| crystal | space group | system | functional | remark | maximum zone-center phonon frequency (no LO-TO splitting) [1/cm] |
|---|---|---|---|---|---|
| monoclinic Ga5P2AsBi2 | #5 | - | PET-OMat-S (machine-learned potential) | without LO-TO splitting | 323 |
| pyrochlore Lu2V2O7 | - | - | r2SCAN | without LO-TO splitting | 730 |
| hexagonal HfMoS2Te2 | #187 | - | rev-vdW-DF2 | without LO-TO splitting | 365 |
| tetragonal ordered YSc0.5In0.5N2 | #123 | (001) in-plane biaxial strain of -1.5% | r2SCAN | without LO-TO splitting | 501 |